According to r²SCAN, a (0001) slab of Zr5Ge3 [P6_3/mcm, No. 193] (remark: on the ZrGe side of (0001), with the saddle 0.21 eV below the gas) has a dissociative adsorption barrier of gas-phase H2 (r2SCAN) of 0 eV.
At the the study of a molecule's splitting in DFT (r2SCAN, on a path from the gas that only a learned potential relaxed) level, a (100) slab of Sc2ZrO [Cmmm, No. 65] (remark: on (100)) shows a dissociative adsorption barrier of gas-phase H2 (r2SCAN) of 0 eV.
According to r²SCAN, a (102) slab of Zn3BeTe4 [I-42m, No. 121] (remark: on (102), next to Be and Te) has a dissociative adsorption barrier of gas-phase H2 (r2SCAN) of 1.205 eV, a TS energy for H2 bond scission calculated with the r2SCAN meta-GGA of 1.20 eV and an adsorption energy ΔE_ads of H2 dissociated into neighboring fragments, calculated with r2SCAN of 1.19 eV.
According to r²SCAN, a (100) slab of Cu2CdGeTe2Se2 [C2, No. 5] (remark: on (100), next to Cu and Se) has a dissociative adsorption barrier of gas-phase H2 (r2SCAN) of 1.655 eV, an adsorption energy ΔE_ads of H2 dissociated into neighboring fragments, calculated with r2SCAN of 1.55 eV and a TS energy for H2 bond scission calculated with the r2SCAN meta-GGA of 1.66 eV.
According to r²SCAN, the (110) surface of Zr3Si [P42/n] (remark: on the second side of (110), with the saddle 0.35 eV below the gas) has a dissociative adsorption barrier of gas-phase H2 (r2SCAN) of 0 eV.
At the r²SCAN level, the (001) surface of stannite Cu2ZnSiTe4 [I-42m] (remark: on (001), next to Cu and Te) shows a dissociative adsorption barrier of gas-phase H2 (r2SCAN) of 1.757 eV, an adsorption energy ΔE_ads of H2 dissociated into neighboring fragments, calculated with r2SCAN of 1.67 eV and a TS energy for H2 bond scission calculated with the r2SCAN meta-GGA of 1.76 eV.
According to r²SCAN, a (211) slab of Sr5Cu2O8 [I4/mmm, No. 139] (remark: on (211), next to O and Sr) has a dissociative adsorption barrier of gas-phase H2 (r2SCAN) of 0.137 eV, an energy barrier for H2 dissociation from the molecularly adsorbed state (r²SCAN) of 0.27 eV, a TS energy for H2 bond scission calculated with the r2SCAN meta-GGA of 0.14 eV and an adsorption energy ΔE_ads of H2 dissociated into neighboring fragments, calculated with r2SCAN of -0.07 eV.
At the r²SCAN level, a (110) slab of Ag2CdGeTe4 [I-4, No. 82] (remark: on (110), next to Ag and Te) shows a dissociative adsorption barrier of gas-phase H2 (r2SCAN) of 1.12 eV, an adsorption energy ΔE_ads of H2 dissociated into neighboring fragments, calculated with r2SCAN of 0.97 eV and a TS energy for H2 bond scission calculated with the r2SCAN meta-GGA of 1.12 eV.
According to r²SCAN, a (111) slab of Co4ZnGa11 [P2/m, No. 10] (remark: on the CoGa2 side of (111), nearest to Co) has a dissociative adsorption barrier of gas-phase H2 (r2SCAN) of 0.036 eV.
At the r²SCAN level, a (110) slab of GaAlSb2 [I-42d, No. 122] (remark: on (110), next to Al and Sb) shows a dissociative adsorption barrier of gas-phase H2 (r2SCAN) of 0.921 eV, an adsorption energy ΔE_ads of H2 dissociated into neighboring fragments, calculated with r2SCAN of -0.06 eV and a TS energy for H2 bond scission calculated with the r2SCAN meta-GGA of 0.92 eV.
At the r²SCAN level, a (010) slab of YNiGe2 [Cmcm, No. 63] (remark: on (010), next to Ge and Y) shows a dissociative adsorption barrier of gas-phase H2 (r2SCAN) of 0.35 eV, an energy barrier for H2 dissociation from the molecularly adsorbed state (r²SCAN) of 0.50 eV, a TS energy for H2 bond scission calculated with the r2SCAN meta-GGA of 0.35 eV and an adsorption energy ΔE_ads of H2 dissociated into neighboring fragments, calculated with r2SCAN of -0.21 eV.
According to the study of a molecule's splitting in DFT (r2SCAN, on a path from the gas that only a learned potential relaxed), a (201) slab of Gd4Ni3C5 [C2/m, No. 12] (remark: on (201)) has a dissociative adsorption barrier of gas-phase H2 (r2SCAN) of 0 eV.
According to r²SCAN, a (11-21) slab of ditantalum nitride [P-31m, No. 162] (remark: on (11−21), with the saddle 0.53 eV below the gas) has a dissociative adsorption barrier of gas-phase H2 (r2SCAN) of 0 eV.
According to r²SCAN, a (102) slab of Hg3BeS4 [I-42m, No. 121] (remark: on (102), next to Hg and S) has a dissociative adsorption barrier of gas-phase H2 (r2SCAN) of 0.876 eV, a TS energy for H2 bond scission calculated with the r2SCAN meta-GGA of 0.88 eV and an adsorption energy ΔE_ads of H2 dissociated into neighboring fragments, calculated with r2SCAN of 0.04 eV.
According to r²SCAN, a (121) slab of Mg4In [I4/m, No. 87] (remark: on (121), next to Mg) has a dissociative adsorption barrier of gas-phase H2 (r2SCAN) of 0.882 eV, an adsorption energy ΔE_ads of H2 dissociated into neighboring fragments, calculated with r2SCAN of -0.36 eV and a TS energy for H2 bond scission calculated with the r2SCAN meta-GGA of 0.88 eV.
At the r²SCAN level, a (131) slab of ScTa2C3 [C2/m, No. 12] (remark: on (131), next to C and Ta) shows a dissociative adsorption barrier of gas-phase H2 (r2SCAN) of 0.38 eV, an energy barrier for H2 dissociation from the molecularly adsorbed state (r²SCAN) of 0.53 eV, a TS energy for H2 bond scission calculated with the r2SCAN meta-GGA of 0.38 eV and an adsorption energy ΔE_ads of H2 dissociated into neighboring fragments, calculated with r2SCAN of -0.02 eV.
At the r²SCAN level, the (001) surface of AgAu5 [C2/m] (remark: on the AgAu2 side of (001), next to Au) shows a dissociative adsorption barrier of gas-phase H2 (r2SCAN) of 0.87 eV and a TS energy for H2 bond scission calculated with the r2SCAN meta-GGA of 0.87 eV.
At the r²SCAN level, a (110) slab of B2 LiMg (remark: on (110), next to Li and Mg) shows a dissociative adsorption barrier of gas-phase H2 (r2SCAN) of 0.312 eV, a TS energy for H2 bond scission calculated with the r2SCAN meta-GGA of 0.31 eV and an adsorption energy ΔE_ads of H2 dissociated into neighboring fragments, calculated with r2SCAN of -0.51 eV.
At the r²SCAN level, a (0001) slab of La4N3F [R-3m, No. 166] (remark: on the La side of (0001), nearest to La) shows a dissociative adsorption barrier of gas-phase H2 (r2SCAN) of 0.117 eV and a TS energy for H2 bond scission calculated with the r2SCAN meta-GGA of 0.12 eV.
According to r²SCAN, the (130) surface of Sc6GeS4 [Cmcm] (remark: on (130), with the saddle 0.15 eV below the gas) has a dissociative adsorption barrier of gas-phase H2 (r2SCAN) of 0 eV.
According to the study of a molecule's splitting in DFT (r2SCAN, on a path from the gas that only a learned potential relaxed), the (001) surface of TaNb2W2 [I4/mmm] (remark: on (001)) has a dissociative adsorption barrier of gas-phase H2 (r2SCAN) of 0 eV.
According to r²SCAN, a (112) slab of Mg3CuGa3 [Imm2, No. 44] (remark: on the MgCuGa side of (112), next to Cu) has a dissociative adsorption barrier of gas-phase H2 (r2SCAN) of 0.532 eV and a TS energy for H2 bond scission calculated with the r2SCAN meta-GGA of 0.53 eV.
At the r²SCAN level, a (110) slab of In2Se2S [I4_1md, No. 109] (remark: on (110), next to In and Se) shows a dissociative adsorption barrier of gas-phase H2 (r2SCAN) of 0.968 eV, an adsorption energy ΔE_ads of H2 dissociated into neighboring fragments, calculated with r2SCAN of 0.15 eV and a TS energy for H2 bond scission calculated with the r2SCAN meta-GGA of 0.97 eV.
At the r²SCAN level, a (130) slab of calcium iridate [Cmcm, No. 63] (remark: on (130), with the saddle 0.40 eV below the gas) shows a dissociative adsorption barrier of gas-phase H2 (r2SCAN) of 0 eV.
According to r²SCAN, a (11-23) slab of Mn3WSe6 [R3, No. 146] (remark: on the Mn2Se3 side of (11−23), next to Mn and Se) has a dissociative adsorption barrier of gas-phase H2 (r2SCAN) of 0.796 eV, an adsorption energy ΔE_ads of H2 dissociated into neighboring fragments, calculated with r2SCAN of 0.46 eV and a TS energy for H2 bond scission calculated with the r2SCAN meta-GGA of 0.80 eV.
According to r²SCAN, the (001) surface of Ni5InAl4 [P4/mmm] (remark: on (001), next to In) has a dissociative adsorption barrier of gas-phase H2 (r2SCAN) of 0.675 eV, an adsorption energy ΔE_ads of H2 dissociated into neighboring fragments, calculated with r2SCAN of -0.05 eV and a TS energy for H2 bond scission calculated with the r2SCAN meta-GGA of 0.67 eV.
According to r²SCAN, the (112) surface of HfCuSiAs [P4/nmm] (remark: on (112), with the saddle 0.16 eV below the gas) has a dissociative adsorption barrier of gas-phase H2 (r2SCAN) of 0 eV.
According to r²SCAN, a (010) slab of CaHgCd2 [Cmcm, No. 63] (remark: on (010), next to Ca and Cd) has a dissociative adsorption barrier of gas-phase H2 (r2SCAN) of 0.904 eV, a TS energy for H2 bond scission calculated with the r2SCAN meta-GGA of 0.90 eV and an adsorption energy ΔE_ads of H2 dissociated into neighboring fragments, calculated with r2SCAN of 0.52 eV.
According to the study of a molecule's splitting in DFT (r2SCAN, on a path from the gas that only a learned potential relaxed), the (201) surface of Mg2Pd5Bi [Pbam] (remark: on (201)) has a dissociative adsorption barrier of gas-phase H2 (r2SCAN) of 0 eV.
According to r²SCAN, a (010) slab of CuBeGaSe3 [Cm, No. 8] (remark: on (010), nearest to Ga and Se) has a dissociative adsorption barrier of gas-phase H2 (r2SCAN) of 0.692 eV, an adsorption energy ΔE_ads of H2 dissociated into neighboring fragments, calculated with r2SCAN of 0.22 eV and a TS energy for H2 bond scission calculated with the r2SCAN meta-GGA of 0.69 eV.
According to r²SCAN, a (100) slab of Ag3GeTe4 [Pm-3m, No. 221] (remark: on the AgGeTe2 side of (100), nearest to Ge and Te) has a dissociative adsorption barrier of gas-phase H2 (r2SCAN) of 1.206 eV and a TS energy for H2 bond scission calculated with the r2SCAN meta-GGA of 1.21 eV.
According to r²SCAN, a (014) slab of Y3Pt4Ge6 [P2_1/m, No. 11] (remark: on (014), with the saddle 0.13 eV below the gas) has a dissociative adsorption barrier of gas-phase H2 (r2SCAN) of 0 eV.